Computed values

4H-SiC(0001̄) with single-bilayer steps and hydrogen passivation everywhere but the reaction site, reaction CH3* + H* → CH2* + H2(g) (elimination from an adsorbed fragment; the group's H leaves with the other site's H, and its C atom bonds to that site) at two neighbouring atoms of a step's edge (Si-CH3 and Si-H), slab model with a 2.62 nm² lateral cell
functional: ωB97M-V//r²SCAN+rVV10 with a CCSD(T) cluster correction
remark: not checked against measurements
reaction energy to the separated products: 2.82 eV
reaction energy ΔE before by-product desorption, products adsorbed: 2.75 eV
energy cost of desorbing the gaseous product from the surface: 0.07 eV

the reaction CH2CHC* → CHCHC* + H* on Si-terminated HfSi(210) (axes b < c < a)
functional: r²SCAN+rVV10//rev-vdW-DF2
remark: not checked against measurements
ΔE_r (each adsorbed species calculated separately): 0.17 eV

dissociation of adsorbed Ir(CH₃NC(CH₃)NCH₂) into adsorbed Ir and adsorbed CH₃NC(CH₃)NCH₂ on Al/Ir-terminated IrAl(110)
functional: RPBE//rev-vdW-DF2
remark: this method puts whole depositions too far uphill
ΔE_r (each adsorbed species calculated separately): 0.05 eV

amorphous SiO₂ surface with an OH density of 4.1 nm⁻², reaction [C4H9O3P]H* + Ru(EtCp)2 → [C4H9O3P]Ru(EtCp)* + EtCpH (Ru(EtCp)2 = bis(ethylcyclopentadienyl)ruthenium) at a full inhibitor layer of butylphosphonic acid (bound by BuPO3H2 + OH* → PC4H10O3* + H2O; 3.4 per nm²), 1.45 nm² of surface per supercell
functional: HSE06-D3(BJ)//r²SCAN+rVV10
remark: not checked against measurements; one patch of a glass that a learned potential made; the slab has a lower form
reaction energy with the products still adsorbed, referenced to the separated reactants: 1.17 eV

bare W(110), reaction [C2H6N]* + Hf(OiPr)4 → OiPr* + [C2H6N]Hf(OiPr)3 (Hf(OiPr)4 = tetraisopropoxohafnium) at a full inhibitor layer of bis(dimethylamino)dimethylsilane (bound by SiMe2(NMe2)2 → SiC4H12N* + C2H6N*; 1.3 per nm²), 1.48 nm² cell
functional: optB88-vdW//r²SCAN+rVV10
remark: not checked against measurements
ΔE_rxn (separated reactants → separated products): 0.44 eV

the reaction Zn(C2H5)* + H* → Zn* + C2H6* on Ir(111)
functional: RPBE//rev-vdW-DF2
remark: this method puts whole depositions too far uphill
ΔE_r (each adsorbed species calculated separately): 0.07 eV

*MoBr₄ → *MoBr₃ + *Br on Mo(110) predosed with iodine to 5.3 atoms nm⁻², slab area 1.12 × 10⁻¹⁴ cm² per cell
functional: r²SCAN+rVV10//rev-vdW-DF2
remark: this method puts whole depositions too far uphill; the layer rearranges into a higher form than its reference, and a lower one may exist
ΔE_r (each adsorbed species calculated separately): -0.65 eV

bare Cu(111), reaction [C4H9O3P]H* + Hf(OtBu)4 → [C4H9O3P]Hf(OtBu)3* + tBuOH (Hf(OtBu)4 = tetrakis(tert-butoxo)hafnium) at a full inhibitor layer of butylphosphonic acid (bound by BuPO3H2 → PC4H10O3* + ½ H2; 5.4 per nm²), less one molecule per cell,, 1.48 nm² cell
functional: optB88-vdW//r²SCAN+rVV10
remark: not checked against measurements; a chelated product may be lower; a product has no bond to the surface, and might desorb; the reference layer relaxed to a lower form; the separated products may be too high
ΔE_rxn (separated reactants → separated products): 1.04 eV

otherwise clean silicon(001)-2×1 with one gallium atom in the nearest like top site not bonded to the site, reaction H* + H* → H2(g) (recombinative desorption) at neighbouring atoms of two dimers in one row (Si-H and Si-H), slab model with a 2.36 nm² lateral cell
functional: rev-vdW-DF2//r²SCAN+rVV10
remark: not checked against measurements; a bare dimer is flat rather than buckled in some state
reaction energy to the separated products: 1.51 eV
reaction energy ΔE before by-product desorption, products adsorbed: 1.97 eV

reaction Ni(dmap)2* + H* → Ni(dmap)* + Hdmap* on Ni/Si-terminated NiSi(111), Hdmap: 1-dimethylamino-2-propanol, dmap: 1-dimethylamino-2-propoxide
functional: r²SCAN+rVV10//rev-vdW-DF2
remark: this method puts whole depositions too far uphill
ΔE_r (each adsorbed species calculated separately): -1.71 eV

fluorine-terminated Ge(111) surface, reaction H2(g) + F* → H* + HF(g) (exchange with a surface group; the two bonds swap partners) at a surface Ge atom, slab model with a 1.25 nm² lateral cell
functional: HSE06-D3(BJ)//r²SCAN+rVV10 with a ωB97M-V cluster correction
remark: not checked against measurements; a state may be no true minimum
energy of the adsorbed products relative to the separated reactants, before desorption: -0.21 eV
energy cost of desorbing the gaseous product from the surface: 0.23 eV

dissociation of CH₂CH* into CH₂* and CH* on Mo/N-terminated β-Mo₂N(001)
functional: rev-vdW-DF2
remark: not checked against measurements
ΔE_r (each adsorbed species calculated separately): -0.53 eV

the reaction Al(N(CH3)2)(Cp)* → Al(Cp)* + N(CH3)2* on Al-terminated Al3Ti(110)
functional: RPBE//rev-vdW-DF2
remark: this method puts whole depositions too far uphill
ΔE_r (each adsorbed species calculated separately): -0.04 eV

the reaction Ti(NH)F4* → Ti(HF)NF3* on N/Ti-terminated TiN(100)
functional: rev-vdW-DF2
remark: this method puts whole depositions too far uphill
ΔE_r (each adsorbed species calculated separately): 1.60 eV

clean ruthenium (101̄0) surface, reaction HfCl4 → HfCl3* + Cl*, 0.92 nm² of surface per supercell
functional: optB88-vdW//r²SCAN+rVV10
remark: not checked against measurements; its electronic state is in doubt; r2SCAN+rVV10's magnetism here may be an artefact
reaction energy with the products still adsorbed, referenced to the separated reactants: -3.69 eV

hydrogen-passivated (2×1) reconstruction of the silicon (001) surface, outside the reaction site, reaction GeH2* → Ge* + H2(g) (elimination from an adsorbed fragment; the group's H leaves with one of its own H atoms) bridging neighbouring atoms of two dimers in one row (Si and Si), slab model with a 2.36 nm² lateral cell
functional: ωB97M-V//r²SCAN+rVV10 with a CCSD(T) cluster correction
remark: not checked against measurements
reaction energy to the separated products: 0.71 eV
reaction energy ΔE before by-product desorption, products adsorbed: 0.68 eV
energy cost of desorbing the gaseous product from the surface: 0.03 eV